At the AM05 level, a neutral Se interstitial in BaSc2Se4O12 (P-1) (38-atom cell, from the pure elements) (remark: doubtful: it includes the strain energy of another functional's geometry) shows a formation energy of 2.40 eV.
At the mBEEF level, a neutral Mo vacancy in V6MoAl (Pm-3) (32-atom cell, from the pure elements) (remark: doubtful: it includes the strain energy of another functional's geometry) shows a formation energy of 2.90 eV.
At the DFT-HSE06 level, a neutral Ga interstitial in Ga8Al3 (C2/m) (44-atom cell, Ga-rich) (remark: doubtful: it includes the strain energy of another functional's geometry) shows a formation energy of 1.12 eV.
According to N12, a neutral In vacancy in In3Al3PAs5 (R3) (24-atom cell, from the pure elements) (remark: doubtful: it includes the strain energy of another functional's geometry) has a formation energy of 3.53 eV.
According to DFT-r2SCAN, a neutral hafnium-on-magnesium antisite defect in MgHfO₃ (R3̄, #148) (40-atom supercell, referenced to the pure elements) has a formation energy of 2.49 eV.
According to r2SCAN+SOC, a neutral scandium vacancy in Sc₃Pt₂Sn₃ (P31m, #157) (24-atom supercell, referenced to the pure elements) (remark: doubtful: it includes the strain energy of another functional's geometry) has a formation energy of 2.60 eV.
According to MACE-MPA-0 (machine-learned potential), a neutral H interstitial in Ca2SnS4 (Pbam) (28-atom cell, from the pure elements) has a formation energy of 0.10 eV.
According to DFT-PBEsol, a neutral P vacancy (site 2 of 4) in MnCoP6 (C2/m) (32-atom cell, from the pure elements) has a formation energy of 2.78 eV.
At the optPBE-vdW level, a neutral S vacancy (next to 1 Ta and 2 W) in a sheet of TaW2SnS8 (36-atom cell, from the pure elements) (remark: doubtful: it includes the strain energy of another functional's geometry) shows a formation energy of 2.80 eV.
At the PET-OMAD-S (machine-learned potential) level, a neutral antimony-on-indium antisite defect in In₂SbBi (P4̄m2, #115) (32-atom supercell, referenced to the pure elements) shows a formation energy of 0.75 eV.
According to r2SCAN+rVV10, a neutral boron vacancy in Zr₂Co₆B (Fm3̄m, #225) (36-atom supercell, referenced to the pure elements) (remark: doubtful: it includes the strain energy of another functional's geometry) has a formation energy of 2.26 eV.
At the DFT-PBEsol level, a neutral Ti vacancy in Sr3ScTi2O9 (P-3m1) (30-atom cell, from the pure elements) shows a formation energy of 16.72 eV.
According to SevenNet-l3i5 (machine-learned potential), a neutral copper-on-selenium antisite defect in Cu₄CrSe₄ (I4̄2m, #121) (36-atom supercell, referenced to the pure elements) has a formation energy of 2.41 eV.
At the PET-OMat-S (machine-learned potential) level, a neutral platinum-on-nickel antisite defect (site 2 of 2) in CoPtNi₆ (P6̄m2, #187) (24-atom supercell, referenced to the pure elements) shows a formation energy of 0.00 eV.
At the MACE-MPA-0 (machine-learned potential) level, a neutral iridium vacancy in IrPd₇ (Fm3̄m, #225) (32-atom host supercell, Ir-rich regime) shows a formation energy of 0.77 eV.
According to DFT-HSE06, a neutral oxygen vacancy (3-fold site) in Sc₆IrO₁₂ (R3̄, #148) (38-atom supercell, referenced to the pure elements) has a formation energy of 1.88 eV.